Computed values

Bi2Sb2SSe5 (C2/m) by rVV10 (remark: doubtful: it includes the strain energy of another functional's geometry) → formation enthalpy -0.31 eV per atom
Ti₂NbVGe₈ (C222) by r²SCAN → formation enthalpy -0.30 eV per atom